Calculated properties

[transition-state theory on r²SCAN+rVV10] lone Mg ad-atom on Ta(110) (remark: this method missed its lab check on barriers; only a scale, as the barrier is under 3 kT): Γ_hop per path in the easiest direction at 100 °C = 9.2e+10 s⁻¹, Γ_hop per path in the easiest direction at 250 °C = 2.1e+11 s⁻¹, Γ_hop per path in the easiest direction at 400 °C = 3.2e+11 s⁻¹
[transition-state theory on RPBE with r²SCAN+rVV10's prefactor] a single Co adatom on Cu(100) with Ag in a quarter of its top layer (remark: not checked against measurements; the added element's arrangement is assumed): Γ_hop per path in the easiest direction at 25 °C = 840 s⁻¹, Γ_hop per path in the easiest direction at 100 °C = 89000 s⁻¹, Γ_hop per path in the easiest direction at 250 °C = 1.8e+07 s⁻¹, Γ_hop per path in the easiest direction at 400 °C = 3.4e+08 s⁻¹
[transition-state theory on r²SCAN+rVV10] lone Ti ad-atom on Au(111) (remark: this method missed its lab check on barriers; the adatom is metastable, as it's lower once it enters or rearranges the surface; only a scale, as the barrier is under 3 kT): Γ_hop per path in the easiest direction at 25 °C = 1e+12 s⁻¹, Γ_hop per path in the easiest direction at 100 °C = 1.2e+12 s⁻¹, Γ_hop per path in the easiest direction at 250 °C = 1.6e+12 s⁻¹, Γ_hop per path in the easiest direction at 400 °C = 1.8e+12 s⁻¹
[transition-state theory on r²SCAN+rVV10 with PBEsol's prefactor] lone Co adatom on the Bi-alloyed Ru(0001) surface, with Bi in 25% of top-layer sites (remark: not checked against measurements; the adatom is metastable, as it's lower once it enters or rearranges the surface; the slab's magnetism may be an artefact; the clean slab's structure differs between functionals; the added element's arrangement is assumed): Γ_hop per path in the easiest direction at 25 °C = 0.13 s⁻¹, Γ_hop per path in the easiest direction at 100 °C = 71 s⁻¹, Γ_hop per path in the easiest direction at 250 °C = 93000 s⁻¹, Γ_hop per path in the easiest direction at 400 °C = 5e+06 s⁻¹